[r2SCAN+rVV10] elpasolite-type FeLiK2F6, oxygen replacing fluorine, 1 in 24: substitution energy = 2.9 eV
[SevenNet-l3i5 (machine-learned potential)] rhombohedral ordered Ga0.8Al0.2P0.6As0.4 (R3m), indium replacing gallium (site 1 of 4), 1 in 16: substitution energy = 0.5 eV
[r2SCAN+SOC] cubic Ti2ZrH4 (Fd-3m), tungsten replacing titanium, 1 in 16 (remark: doubtful): substitution energy = 1.4 eV
[HSE06] orthorhombic ScTeS (Cmcm), bromine replacing tellurium, 1 in 12: substitution energy = -1.0 eV
[r2SCAN+D3(BJ)] monoclinic Sc2O3, ruthenium replacing scandium (site 2 of 3), 1 in 12: substitution energy = 8.5 eV
[mBEEF] rhombohedral Bi2AgPtO6 (R3), phosphorus replacing oxygen (4-fold site), 1 in 18 (remark: doubtful: it includes the strain energy of another functional's geometry): substitution energy = 2.3 eV
[r2SCAN+SOC] orthorhombic AlGaNiRu (Pmmm), tin replacing aluminum, 1 in 8: substitution energy = 2.2 eV
[HSE06] monoclinic Pd5La3Si (C2/m), silver replacing palladium (12-fold site), 1 in 20: substitution energy = 1.2 eV
[LDA] orthorhombic ordered Sn0.375Si0.125Ge0.5 (Pmm2), indium replacing tin (next to 2 Ge and 2 Sn), 1 in 12 (remark: doubtful: it includes the strain energy of another functional's geometry): substitution energy = 0.2 eV
[PET-OMat-S (machine-learned potential)] tetragonal W4C3 (I4/mmm), nitrogen replacing carbon (site 2 of 2), 1 in 15: substitution energy = -0.4 eV
[PBEsol] monoclinic ordered Mg0.125Cd0.5Zn0.375S (Pm), indium replacing cadmium (site 3 of 4), 1 in 8: substitution energy = 0.9 eV
[r2SCAN+D3(BJ)-ATM+SOC] hexagonal SnTi4C2Se (P-6m2), molybdenum replacing titanium (site 1 of 2), 1 in 16 (remark: doubtful: it includes the strain energy of another functional's geometry): substitution energy = 2.0 eV
[r2SCAN+D3(BJ)-ATM] BaH5O3Br (P4/nmm), N substituting for O (1-fold site), 1 in 12: substitution energy = 4.8 eV
[rVV10] monoclinic Al3Ga3P4As2 (Cm), germanium replacing gallium (site 3 of 3), 1 in 9 (remark: doubtful: it includes the strain energy of another functional's geometry): substitution energy = 1.4 eV
[r2SCAN+D3(BJ)] chalcopyrite SnZnP2, platinum replacing tin, 1 in 10: substitution energy = 1.3 eV
[HSE06] tetragonal TaTi2Ge (P4/mmm), lead replacing germanium, 1 in 8: substitution energy = 1.6 eV